HSE06 hybrid DFT run on Ag2FeGeSe4 (Pmn21), neutral Se vacancy (site 3 of 3), 32-atom cell, from the pure elements (remark: doubtful: it includes the strain energy of another functional's geometry) finished: formation energy = 2.15 eV
GGA-PBEsol run on Al1 Ni2 O4 (I4₁/amd), point defect V(Al)×, 28-atom cell, chemical potentials of the pure elements finished: formation energy = 6.07 eV
r2SCAN meta-GGA run on Ir3 Ni1 (P4/mmm), point defect Ni(Ir)× (next to 12 Ir), 32-atom supercell, Ir-rich conditions finished: formation energy = 0.10 eV
HSE06 hybrid DFT run on Cu1 Ir1 Sc2 (P4/mmm), point defect Sc(Ir)×, 32-atom cell, chemical potentials of the pure elements (remark: doubtful: it includes the strain energy of another functional's geometry) finished: formation energy = 3.61 eV
HSE06 hybrid DFT run on In6GaAlP8 (R3m), neutral In vacancy (site 5 of 6), 48-atom cell, from the pure elements (remark: doubtful: it includes the strain energy of another functional's geometry) finished: formation energy = 5.29 eV
r²SCAN+SOC run on Ba1 Ga4 Pd2 Pt1 (R3̄m), point defect Pd(Ga)× (4-fold site), 32-atom cell, chemical potentials of the pure elements (remark: doubtful: it includes the strain energy of another functional's geometry) finished: formation energy = 0.46 eV
GGA-PBEsol run on Al2 N1 Ti6 (Fm3̄m), point defect V(Al)×, 36-atom cell, chemical potentials of the pure elements finished: formation energy = 3.81 eV
r²SCAN+D3(BJ)-ATM run on Al5 As4 Ga3 P4 (R3m), point defect V(As)× (next to 1 Al and 3 Ga), 48-atom cell, chemical potentials of the pure elements (remark: doubtful: it includes the strain energy of another functional's geometry) finished: formation energy = 3.88 eV